DFT results

Au on Si's site with added H near the interface of HfO2/SiO2 on Si0.75Ge0.25(001) strained to Si, 3.0 Å into the Si0.75Ge0.25 from interface 1, the upper (001) face of Si0.75Ge0.25 against SiO2 by r2SCAN meta-GGA (remark: one site in one model; not checked against measurements) => ε(0/-1) − E_VBM, Si0.75Ge0.25 0.38 eV
a Si vacancy near the interface of SiO2 on Si0.75Ge0.25(001) strained to Si, 0.9 Å into the Si0.75Ge0.25 from interface 1, at a site bonded to 2 O + 2 Si by r2SCAN meta-GGA (remark: one site in one model; one charge is only metastable; the defect moves or rebonds away from this site; includes a wider rearrangement of the stack; its rebonding leaves an atom further out short of a bond; the same calculation in HSE06 missed its lab check) => ε(-1/-2) − E_VBM, Si0.75Ge0.25 0.84 eV